Simulation summary

LaNi4Zn2 (I4/mmm) by HSE06 hybrid DFT → DOS within ~0.4 eV of E_F 0.421 states/eV per atom